DFT results

DFT (r2SCAN) run on Mo3Al (space group Pm-3n), point defect Ar(i), most favorable position, Ar surrounded by 3 Mo and 2 Al atoms finished: smallest ħω of the three localized Ar modes in a rigid host lattice = 19 meV, energy quantum of the second-highest of the three localised argon vibrations with the host held fixed = 48 meV, highest Ar vibrational frequency ħω in the rigid-lattice approximation = 48 meV